Simulation summary

## bare Si(100), with buckled dimers (p(2×2)), surface Si atom (bonded to 4 Si, and to Ti of the adsorbate; 1.6 Å below the adsorbate-free surface's top heavy atom) beside reacted TiI4 (split into I3Ti (on Si) and I (on Si)), coverage 0.85 per nm²
r2SCAN ΔSCF on r2SCAN+rVV10 geometries results
remark: its lab check passed, but had no case like this; other products may be lower
binding energy E_b of the silicon 2p3/2 level with respect to the vacuum level of the surface without adsorbates (calibrated to one measured line): 104.22 eV
ΔE_B(Si 2p3/2) relative to the substrate line: -0.02 eV
Si 2p3/2 initial-state shift vs. the substrate line: 0.00 eV
core-hole screening contribution to the Si 2p3/2 BE shift relative to the substrate signal: -0.02 eV

## titanium monoaluminide in P4/mmm, tetragonal, isolated [110] nanowire with a diameter of 0.76 nm, made, indices of the four-atom cell, 8 atoms per repeat, as Al4Ti4
RPBE on rescaled r2SCAN geometries results
maximum atomic magnetic moment: 1.03 μ_B
min. on-site moment μ_min (negative if antiparallel to μ_max): -0.03 μ_B
Σμ_i over all atoms in the 8-atom cell: 3.69 μ_B

## ditungsten nitride in I41/amd, tetragonal, Al_W center
PBEsol on r2SCAN geometries results
remark: not checked against measurements; the host's order may not be its lowest
dissolution energy of Al with elemental bulk Al and W as reference states: -0.55 eV

## ML BN atop polar ML CuInP2Se6, √7×√7 supercell stacked on 1×1 with a 19° rotation, lattice mismatch taken up by the polar layer, whose dipole points towards the BN on its side with Cu
HSE06 on r2SCAN+rVV10 geometries results
remark: not checked against measurements
VB offset (positive when the BN edge lies above the polar layer's): -0.539 eV
energy of the highest BN valence state with respect to the vacuum underneath the polar layer: -7.121 eV
conduction band offset ΔE_c (BN minus polar layer): 3.717 eV
BN CBM referenced to the vacuum level on the polar-layer side: -1.098 eV

## amorphous oxide with a metal composition of In:Ga:Zn = 3:1:1, Zn atom (bonded to 4 O; 3.78 Å from the defect) at an O vacancy holding two H (charge +2; as one H on metal and a hydroxyl; the missing O was bonded to 3 In and 1 Ga; nearest metals Ga at 1.7 Å, In at 2.3 Å, In at 2.6 Å, In at 2.9 Å and In at 3.3 Å)
HSE06 on r2SCAN geometries results
remark: such values missed their lab check; a learned potential made the glass
electric quadrupole interaction constant C_Q(⁶⁷Zn): -31.2 MHz

## F atom transfer from adsorbed SiCl3F to the Si-terminated NbSi2(10-12) surface, leaving SiCl3*
rev-vdW-DF2 results
remark: this method missed its lab check; the saddle is mainly another motion than the bond's breaking
barrier height from the adsorbed reactant to the transition state: 0.62 eV
E_TS relative to the gas-phase reactant: 0.22 eV

## gas-phase ion-pair formation e⁻ + ZnMe(dmae) → Zn(dmae)⁺ + CH3⁻ + e⁻, dmae: 2-dimethylaminoethoxo
PBE0-D3(BJ)//ωB97X-D3(BJ) results
remark: not checked against measurements
thermochemical threshold E_th(0 K): 9.76 eV

## LiCaSn in P-6m2, hexagonal, geometry optimized at the r²SCAN level
LAK results
ρλ along the a axis at constant λ: 31.4 ×10⁻¹⁶ Ω m²
ρ₀λ product along c (constant mean free path approximation): 44.8 ×10⁻¹⁶ Ω m²
ρ_0λ from the directionally averaged conductivity in the constant-mean-free-path approximation: 34.9 ×10⁻¹⁶ Ω m²

## β-Si3N4(0001) with NH2 and NH coverages of 6.0 and 6.0 nm⁻², band of the C-H stretch of CH3 bonded to N (mixed with the symmetric C-H stretch of CH3 bonded to N; the 3rd highest in wavenumber of 3 such; 2 modes per cell) at the reacting site after the step N-H* + HfCp(NMe2)3 → N-Hf(C5H5)(NMe2)2* + HNMe2, in-plane cell area of 1.5 nm²
PBEsol results
remark: such values missed their lab check in r2SCAN+rVV10; the product may have lower forms
intensity-weighted harmonic frequency ΣI_iω_i/ΣI_i: 2846 cm-1

## amorphous oxide with a metal composition of In:Ga:Zn = 2:1:1, O atom (bonded to 3 In and 1 Zn; 3.82 Å from the defect) at an O vacancy holding one H (charge +1; as H on metal; the missing O was bonded to 1 In, 1 Ga and 2 Zn; nearest metals In at 1.9 Å, Zn at 2.0 Å, Zn at 2.1 Å, Ga at 2.2 Å and Ga at 3.6 Å)
HSE06 on r2SCAN geometries results
remark: such values missed their lab check; a learned potential made the glass
C_Q (e²qQ/h) of ¹⁷O: -3.35 MHz

## gaseous GeH(NH2)2, name: diamidohydridogermanium
binary-encounter-Bethe (BEB) theory on Hartree-Fock orbitals with an ωB97M-V threshold results
remark: not checked against measurements
total electron ionization (EI) cross-section maximum: 8.98 Å²
peak position of the electron-impact ionization cross section: 70 eV

## SiH2Cl2 adsorbate on the clean (111) surface of platinum, coverage 0.94 per nm², reacted: split into SiCl2 (on Pt) and 2 × H (on Pt), 2 Si-H bonds opened
rev-vdW-DF2 results
remark: the same calculation in r2SCAN+rVV10 missed its lab check
adsorption energy with surface reaction, referenced to the gas-phase molecule (exothermic negative): -2.91 eV

## In in place of one Ni atom 0.2 Å below the Al/Ni-terminated NiAl(110) surface, In relaxes off the site
RPBE on rescaled rev-vdW-DF2 geometries results
remark: the same calculation in rev-vdW-DF2 missed its lab check on pure metals
substitution energy of In for Ni (In referenced to gas-phase InH3 minus 3/2 H2, Ni to ferromagnetic bulk Ni): -1.38 eV
segregation energy relative to the equivalent site 4.2 Å below the surface (negative if this site is favored): -2.87 eV

## amorphous oxide of In and Ga in the atomic ratio 1:2, O vacancy holding one H (charge 0; as H on metal; the missing O was bonded to 1 In and 3 Ga; nearest metals Ga at 2.1 Å, In at 2.1 Å, Ga at 2.3 Å, Ga at 2.4 Å and Ga at 3.3 Å)
r2SCAN results
remark: not checked against measurements; a learned potential made the glass; this form is never the stable one in HSE06
RMS field spread σ_B of the whole In, Ga and H EPR hyperfine pattern about its center of gravity: 706.3 mT
standard deviation σ of the entire In, Ga and H hyperfine pattern in ESR after removing the nucleus with the largest contribution: 30.4 mT
participation ratio (PR) of the spin density as a fraction of a roughly 180-atom cell: 0.028

## amorphous oxide of In and Zn in the atomic ratio 1:1, O atom (neighbours Zn at 1.99 Å (which has 4 O), Zn at 2.01 Å (4 O), Zn at 2.02 Å (3 O), In at 2.16 Å (6 O); 2.89 Å from the defect) at an O vacancy (charge +1; the missing O was bonded to 1 In and 2 Zn; nearest metals Zn at 1.7 Å, Zn at 1.9 Å, In at 2.4 Å, In at 3.4 Å and Zn at 3.6 Å)
LAK on r2SCAN geometries results
remark: not checked against measurements; a learned potential made the glass; it may ionize in a larger cell; this form is never the stable one in HSE06
isotropic component of the ¹⁷O hyperfine tensor: -31.5 MHz
¹⁷O HFC tensor principal value of least magnitude: -25.1 MHz
¹⁷O hyperfine principal value (intermediate in magnitude): -25.3 MHz
¹⁷O HFC tensor principal value of greatest magnitude: -44.1 MHz

## interstitial O at the coincidence interface of B20 CoSi(001) with Ta-terminated WC-type TaN(0001), area per solute 1.54 nm², supercell with 8:21 surface cells, rotation angle 0°, in-plane strains in TaN of -0.5% and -1.5%
r2SCAN results
remark: not checked against measurements; an idealized interface, with no sites tried inside the TaN; may not be fully relaxed; the host has moments that may be an artifact; the interface was relaxed in a higher electronic state; the conductor would break within itself first
ΔE_FS of an interstitial solute, bulk CoSi site to CoSi fracture surface (negative if bound): -4.10 eV